Calculated properties

formula & space group & case & method & remark & result \\
\hline
amorphous InGaZnO$_{4}$ with a low mass density of 5.53 g cm⁻³ & - & O atom (of a hydroxyl; neighbours Zn at 2.05 Å (which has 4 O), In at 2.16 Å (6 O), In at 2.57 Å (6 O); H at 0.968 Å; 0.97 Å from the defect) at interstitial H (charge +1; as a hydroxyl; nearest metals Zn at 2.4 Å, In at 2.6 Å, In at 2.7 Å, Ga at 2.9 Å and In at 3.4 Å) & LAK on r2SCAN geometries & such values missed their lab check; a learned potential made the glass; includes a lasting rearrangement of the glass & nuclear quadrupole coupling constant C_Q of ¹⁷O -6.42 MHz; quadrupolar asymmetry parameter η$_{Q}$ 0.13 \\
HfC & Fm$\bar{3}$m & one H atom captured by the C monovacancy, nearest neighbors of H: 6 Hf & r²SCAN & not checked against measurements & E$_{b}$ of interstitial H to the vacancy (no ZPE, E$_{b}$ > 0 for attraction) 1.73 eV; vacancy trapping energy of interstitial hydrogen with zero-point correction (positive when trapping is favorable) 1.90 eV \\
α-quartz SiO$_{2}$ & P3$_{2}$21 & vacancy–P defect pair (VO–PSi), charge -1, C1 symmetry, local vibrational mode: the 2nd highest of 2, mostly of atoms other than the defect's P, in a phonon gap & RPBE at r2SCAN's lattice & its lab check passed, but had no case like this; may lie within the host's longitudinal optical band & harmonic wavenumber ν̃ 870 1/cm \\
clean Ru(0001) surface & - & tetrakis(dimethylamido)hafnium adsorbed on a full inhibitor layer of pivalic acid (bound by tBuCOOH → C5H9O2* + ½ H2; 3.8 per nm²), less one molecule per cell,, simulation cell cross-section 1.57 nm² & transition-state theory on r2SCAN+rVV10 & not checked against measurements; with estimated vibrations & Arrhenius activation energy of molecular desorption at 250 °C 1.07 eV; log₁₀ of the Arrhenius prefactor for desorption of the intact molecule, in s⁻¹, at 250 °C 19.1; log10 of the rate constant for non-dissociative desorption in s⁻¹ at 150 °C 6.3; log10 of the rate constant for non-dissociative desorption in s⁻¹ at 250 °C 8.7; log10 of the rate constant for non-dissociative desorption in s⁻¹ at 350 °C 10.4 \\
MoCl$_{4}$* + B* → MoCl$_{3}$* + BCl* over Mo(110) at an B precoverage of 23.2 per nm² & - & cell cross-section 1.12 nm^2 & optB88-vdW//rev-vdW-DF2 & the same calculation in rev-vdW-DF2 missed its lab check on clean surfaces' barriers; the barrier may be too high, as the path starts above the reactants' lowest state & change in transition-state energy from the clean surface, with both energies relative to the gas 1.16 eV \\
F⁻-induced Ti–O bond scission in the TiO$_{2}$ model cluster Ti(OH)$_{2}$F-OTi(OH)$_{3}$ in water & - & explicit solvation by 3 further H2O, 1 mol dm⁻³ etchant, mechanism in which the metal first coordinates the new ligand & PBE0-D3(BJ)/SMD//B3LYP-D4 & this method missed its lab check; the change with temperature is unreliable; the metal has fewer neighbors than in many solids, so may react far more easily than its film; the metal may hold too few waters; ωB97M-V's barriers on metals are below measured ones; forms with a further bridge, which can be much lower, were left out & log10(k$_{Eyring}$/s⁻¹) per bond at 80 °C with 1 mol/L etchant 6.6 \\
a parallel bilayer of MoSe2 midway between AbA BcB and AbA CaC stacking & - & at +1% biaxial strain, sites lettered from the bottom, anions in capitals & HSE06-D3(BJ) on r2SCAN+rVV10 geometries & not checked against measurements; sensitive to the layer spacing, which this method didn't relax & total energy relative to the AbA BcB configuration 28.46 meV per unit cell \\
Al$_{3}$Sc & Pm$\bar{3}$m & antisite Sc on the Al sublattice (ScAl) & r2SCAN + defect scattering theory & not checked against measurements & residual resistivity per atomic percent in the dilute limit 14.7 μΩ cm per at.% \\
bare amorphous HfO$_{2}$ surface & - & reaction Hf* + WF6(g) → [1 W in Hf's place, with 2 F adsorbed]* + HfF4(g) at a top Hf atom (originally bonded to 5 O), 1.19 nm^2 surface supercell & HSE06-D3(BJ)//r2SCAN+rVV10 & not checked against measurements; one patch of a glass that a learned potential made & conversion energy ΔE$_{conv}$ -3.08 eV \\
bcc Mo(110) / 4 atomic planes of CsCl-type RuAl(110) / bcc Mo(110) junction & - & stack given from the bottom up, 4/2/4 in-plane cell matching, maximum strain 2.8%, parallel close-packed rows & PBEsol & the same calculation in r2SCAN missed its lab check; an idealized interface & W$_{adh}$ (RuAl/upper Mo) 5.77 J m⁻² \\
TiN(111) terminated by a full O overlayer where the next N plane would sit, with one H per three O & - & reaction O-H* + MoOCl4 → O-MoCl4(OH)*, simulation cell cross-section 0.93 nm² & optB88-vdW//r2SCAN+rVV10 & r2SCAN+rVV10 missed its lab check on barriers; includes a rearrangement of the surface & activation energy E$_{a}$ referenced to the adsorbed state 0.56 eV \\
NH adsorbed on the Ir(211) surface & - & - & rev-vdW-DF2 & this method missed its lab check & formation energy relative to NH$_{3}$(g) and H$_{2}$(g) -0.43 eV \\
hexagonal ZnO (P63mc) with Ge substituting for 2.78% of the Zn atoms (1.2×10²¹ cm⁻³) & - & without spin-orbit coupling, periodic arrangement of neutral dopant atoms, undoped bulk r2SCAN cell dimensions & r²SCAN & not checked against measurements & VBM energy of the doped crystal relative to the pristine VBM, after alignment at the host cores -0.019 eV; Bloch character retained by the valence band edge 86 %; Ge share of the VB edge 0.0 %; conduction-band shift ΔE$_{c}$ relative to the undoped crystal, aligned at the host cores -0.208 eV; remaining spectral weight at the bottom of the conduction band 95 %; CBM weight on Ge 3.7 % \\
GaSb-I & - & Er at the Ga position (ErGa) & DD-RSH-CAM & - & only stable charge state 0.00 e \\
ordered Ga$_{0.125}$Al$_{0.875}$N & Cm & Ni at the Al position (NiAl), atomically ordered alloy, substitution at the 2a Wyckoff site, 4 neighbouring N atoms, average site–N distance 1.90 Å & r2SCAN with HSE06 band edges & less sure for a partly filled d or f shell; the host's gap may be too narrow; this method missed its lab check & (+/0) charge transition level above the VBM 0.68 eV; (+/0) charge transition level below the CBM 4.55 eV; (0/-) charge transition level above the VBM 2.54 eV; (0/-) charge transition level below the CBM 2.68 eV; (-/2-) charge transition level above the VBM 4.72 eV; (-/2-) charge transition level below the CBM 0.51 eV \\
β-Ga$_{2}$O$_{3}$ & C2/m & As at the O position (AsO), 3-fold O site (bonded to 2 tetrahedral Ga), q = +1, without phonon–carrier scattering, defect density 1e20 cm⁻³ & r2SCAN + T-matrix and Boltzmann transport & this method missed its lab check on dopants that give free carriers & average defect scattering rate of 1.5 THz phonons from mass contrast alone 0.32 ns⁻¹; average defect scattering rate of 2 THz phonons from mass contrast alone 1.4 ns⁻¹; average defect scattering rate of 3 THz phonons from mass contrast alone 14 ns⁻¹; average defect scattering rate of 4 THz phonons from mass contrast alone 20 ns⁻¹; average defect scattering rate of 6 THz phonons from mass contrast alone 14 ns⁻¹ \\
CH$_{3}$C(CH)OH* → CH$_{3}$C(CH)O* + H* on Al/Rh-terminated RhAl(110) & - & - & optB88-vdW//rev-vdW-DF2 & the same calculation in rev-vdW-DF2 missed its lab check & forward barrier E$_{a}$,fwd, referenced to the adsorbed reactant 0.37 eV \\
elementary step SiCl$_{2}$* + * → SiCl* + Cl* on tetragonal MoSi$_{2}$(112) with Si termination & - & - & optB88-vdW//rev-vdW-DF2 & the same calculation in rev-vdW-DF2 missed its lab check & forward barrier E$_{a}$,fwd, referenced to the adsorbed reactant 0.32 eV; E$_{TS}$ relative to the gas-phase reactant -1.79 eV \\
In-Ga-Zn oxide (amorphous, 3:1:1 metal atomic ratio) & - & O atom (of those within 4 Å) whose 1s level changes most at an O vacancy (charge 0) & r²SCAN & such values missed their lab check; a learned potential made the glass; some sites may ionize in a larger cell; some sites include a lasting rearrangement of the glass & average magnitude of C_Q = e²qQ/h for ¹⁷O across 16 sites 3.05 MHz; 16-site minimum of the magnitude of C_Q = eQV_zz/h for O-17 1.00 MHz; maximum magnitude of the ¹⁷O quadrupolar coupling constant C_Q over 16 sites 5.28 MHz; site-to-site variation in the absolute ¹⁷O quadrupole coupling constant C_Q (1σ, 16 sites) 1.41 MHz; size of the quadrupole coupling C_Q of ¹⁷O (mean over the 3 sites where it's bonded to 3 In) 4.84 MHz; mean abs(C_Q) of ¹⁷O bonded to 3 In and 1 Ga (3 sites) 2.40 MHz \\
Al adatom on Cu(100) & - & without surface reaction & r2SCAN+rVV10 & this method missed its lab check & adsorption energy relative to the isolated gas-phase atom (positive = exothermic) 3.79 eV \\
gas-phase reaction [InCl3]2 → 2 InCl3 & - & - & ωB97M(2)//PBE0-D3(BJ) & - & enthalpy change of dissociation at 298 K 127.3 kJ/mol \\
zinc-blende GaAs & F-43m & interstitial Zn & HSE06 & a lower state may be missing; spin-orbit coupling matters here, and is left out; this method missed its lab check & (2+/+) charge transition level above the VBM 0.97 eV; (2+/+) charge transition level below the CBM 0.39 eV; (+/0) charge transition level above the VBM 1.24 eV; (+/0) charge transition level below the CBM 0.11 eV \\
Ga-P hydrolysis step in acidic wet etching of GaP (modeled by the Ga(OH)$_{2}$(H$_{2}$O)-PH$_{2}$ cluster) with aqueous H$_{3}$O⁺ & - & no further explicit waters, etchant at 1 mol/L, hydrolysis & DLPNO-CCSD(T)/CBS//B3LYP-D4 plus ωB97M-V/SMD solvation & this method missed its lab check; the change with temperature is unreliable; the metal has fewer neighbors than in many solids, so may react far more easily than its film; the metal may hold too few waters; with so few waters the separated reactants lie too high, so the etchant seems too reactive; ωB97M-V's barriers on metals are below measured ones & log10(k$_{Eyring}$/s⁻¹) per bond at 80 °C with 1 mol/L etchant 0.0; log10(k$_{Eyring}$/s⁻¹) per bond at 160 °C with 1 mol/L etchant 2.3 \\
the gas-phase dissociation SiH2(OSiMe3)⁺ → SiH2⁺ + OSiMe3 & - & - & ωB97M-V//ωB97X-D3(BJ) & not checked against measurements & dissociation energy at 0 K 6.85 eV \\
Si$_{3}$Ge:C (P-4m2, [C] = 3.8×10²⁰ cm⁻³, 3.12% of Ge sites) & - & long-range-ordered alloy, regularly spaced neutral dopants, constrained to the pristine r2SCAN cell, no SO coupling & LAK on r2SCAN geometries & not checked against measurements & conduction-band velocity normalised to the undoped value, after correction for supercell folding, at the energy to which one electron per dopant would fill the band 0.98; unfolded conduction band (CB) weight at the Fermi level for an electron density equal to the dopant density 89 %; relative C weight in conduction-band states at the one-electron-per-dopant filling level 3.0 %; replaced-atom character of the undoped conduction band at the energy corresponding to a filling of one electron per dopant 1.3 % \\
B2 RuAl & Pm-3m & Fe on Al's site & RPBE & not checked against measurements & defect relaxation volume -1.3 Å³; site-projected magnetic moment at the solute, μ$_{solute}$ 2.5 μ_B; total magnetization change on defect formation 2.9 μ_B; rate of change of formation energy with (001) in-plane biaxial tensile strain 17 meV/%; strain derivative of the defect formation energy under uniaxial tension along [100] 6 meV/% \\
gas-phase dissociative electron attachment e⁻ + Ni(PMe3) → Ni⁻ + PMe3 & - & - & PBE0-D3(BJ)//ωB97X-D3(BJ) & not checked against measurements; the double hybrid and the other functionals disagree; a ground state's spin is unsure & E$_{th}$ (thermochemical, 0 K) 0.05 eV \\
Si(100)-(2×1), with one H on each dimer atom & - & surface Si atom (bonded to 2 H and 2 Si; 0.1 Å above the adsorbate-free surface's top heavy atom) beside reacted SF6 (split into F4S (with no bond to the surface) and 2 × F (on Si)), coverage 0.85 per nm² & r2SCAN ΔSCF on r2SCAN+rVV10 geometries & its lab check passed, but had no case like this; other products may be lower & E$_{B}$(Si 2p3/2) (adsorbate-free surface E$_{vac}$ = 0, calibrated to one experimental line) 104.20 eV; Si 2p3/2 binding energy shift relative to the substrate peak 0.35 eV; initial-state contribution to the Si 2p3/2 core-level shift relative to the substrate peak -0.20 eV; relaxation contribution to the Si 2p3/2 chemical shift with respect to the substrate peak 0.55 eV \\
gaseous IrBr(CO)3 & - & name: bromotricarbonyliridium & ωB97M-V//ωB97X-D3(BJ) & - & Ir 5d component of the MO emptied upon vertical ionization 80 %; Ir 6s component of the MO emptied upon vertical ionization 17 %; root-mean-square (RMS) radius of the orbital from which the electron is removed in vertical ionization 1.2 angstrom \\
β-Si$_{3}$N$_{4}$(0001) surface with OH and NH densities of 6.0 and 6.0 nm⁻², respectively & - & reaction N-H* + Hf(NMe2)4 → N-Hf(NMe2)3* + HNMe2 (Hf(NMe2)4 = tetrakis(dimethylamido)hafnium) at a full inhibitor layer of (dimethylamino)trimethylsilane (bound by SiMe3(NMe2) + H* → SiC3H9* + C2H7N; 2.0 per nm²), less one molecule per cell,, simulation cell cross-section 1.50 nm² & optB88-vdW//r2SCAN+rVV10 & not checked against measurements; an unconfirmed saddle; other bonds change too; the slab has a lower form & TS energy relative to separated reactants -0.22 eV; activation energy E$_{a}$ referenced to the adsorbed state 1.35 eV; ΔE$_{TS}$ = E$_{TS}$(with inhibitor) − E$_{TS}$(without inhibitor), best site on each surface 0.28 eV \\
amorphous indium zinc oxide with an atomic In:Zn ratio of 1:3 & - & O atom (bonded to 1 In and 3 Zn; 2.65 Å from the defect) at interstitial H (charge -1; as H on metal; nearest metals Zn at 1.7 Å, Zn at 1.8 Å, In at 2.7 Å, Zn at 2.7 Å and Zn at 2.9 Å) & r²SCAN & such values missed their lab check; a learned potential made the glass; usually not the lowest form at this charge & nuclear quadrupole coupling constant C_Q of ¹⁷O 1.71 MHz; quadrupolar asymmetry parameter η$_{Q}$ 0.44 \\
hydroxylated bixbyite In2O3(111), with 3.4 bridging OH per nm² & - & reaction O-H* + Hf(NEtMe)4 → O-Hf(NEtMe)3* + HNEtMe (first ligand exchange), 1.78 nm² cell & r2SCAN+rVV10 & this method missed its lab check on barriers; a barrierless path may exist & E$_{a}$ (relative to the adsorbed state) 0.11 eV; transition state energy with respect to the isolated reactants -1.90 eV; ΔE‡_rev (adsorbed products) 0.20 eV; overall barrier height, largest energy difference between any state and a later, higher one, counting desorption 1.17 eV \\